Computed values

(213̄1)-oriented ZrCu₂Zn₃ surface (space group P6/mmm) by r2SCAN => work function Φ 4.32 eV
(001)-oriented Sc₅Te₄Se₄ surface (space group P2/m) by r²SCAN+rVV10 => work function Φ 6.45 eV
(210)-oriented LiPt₂Al surface (space group Fm3̄m) by r²SCAN+rVV10 => work function Φ 4.16 eV
(202̄1)-oriented PmAl₃ surface (space group P6₃/mmc) by r2SCAN => work function Φ 3.97 eV
(011)-oriented ZrGa₂ surface (space group Imma) by r2SCAN => work function Φ 4.60 eV
(112)-oriented Sc₃Ag₂Zn₂ surface (space group Immm) by r2SCAN => work function Φ 3.67 eV
(202̄5)-oriented Cu₃Si₂ surface (space group R3̄m) by r2SCAN => work function Φ 4.59 eV
(212)-oriented ordered Ta₀.₅Nb₀.₅ surface (space group P4/nmm) by r2SCAN => work function Φ 3.90 eV
(101̄4)-oriented Sc₃Ni₇B₂ surface (space group R3̄m), NM calculation by r2SCAN => work function Φ 3.75 eV
Ni2HfGa (space group Fm-3m), (110) surface, no spin by r2SCAN => work function Φ 4.11 eV
(331)-oriented ScHfOs₂ surface (space group Fm3̄m) by PBEsol => work function Φ 4.10 eV
(101̄7)-oriented Ra₂P surface (space group R3̄m) by r²SCAN+D4 => work function Φ 2.08 eV
(221)-oriented Os₂TaAl surface (space group Fm3̄m) by r²SCAN+rVV10 => work function Φ 4.67 eV
(100)-oriented In₄GeS₃ surface (space group I4/mmm) by r2SCAN => work function Φ 4.21 eV
Mo₂N (dimolybdenum nitride) (space group P6₃/mmc), (101̄0) facet by r2SCAN => work function Φ 4.31 eV; vs expt.: Mo2N (phase not stated): work function = 5.33 eV
C14 MgCo2 (space group P63/mmc), (10-12) surface by r2SCAN => work function Φ 3.78 eV
(150)-oriented Hf₂ZrAlN surface (space group Cmcm) by r2SCAN => work function Φ 3.55 eV
(210)-oriented HfZr₂Ni₂ surface (space group P4/mbm), NM calculation by r2SCAN => work function Φ 3.44 eV
(100)-oriented CaBe2Ge2-type NdIr₂Si₂ surface by r2SCAN => work function Φ 4.16 eV
LaWB4 (space group Cmmm), (131) surface by r²SCAN+rVV10 => work function Φ 3.61 eV
YRh3 (space group R-3m), (10-14) surface by r2SCAN => work function Φ 3.44 eV
(211)-oriented cubic lutetium pyrogermanate surface by r2SCAN => work function Φ 5.32 eV
(0001)-oriented La₃Ge₂ surface (space group R3̄) by PBEsol => work function Φ 2.70 eV
(118)-oriented HfAl₂ surface (space group I4₁/amd) by r2SCAN => work function Φ 4.26 eV
(110)-oriented HfTa₂C₃ surface (space group P4/nmm) by r2SCAN => work function Φ 3.48 eV
(110)-oriented Au₂HfIn surface (space group Fm3̄m) by r2SCAN => work function Φ 4.62 eV
(001)-oriented HgNb₇S₁₆ surface (space group P2/c) by r²SCAN+rVV10 => work function Φ 6.03 eV
(001)-oriented BaLaRhPd surface (space group Pmmn) by r²SCAN+rVV10 => work function Φ 2.21 eV
(103)-oriented Ac₂NTe surface (space group P4/nmm) by r2SCAN => work function Φ 2.33 eV
(101̄4)-oriented SnTe₃ surface (space group R3̄m) by r2SCAN => work function Φ 4.51 eV
(114)-oriented LaCuSb₂ surface (space group I4/mmm) by r2SCAN => work function Φ 4.14 eV
Ti3O4 (space group Pm-3m), (110) surface by r²SCAN+rVV10 => work function Φ 2.49 eV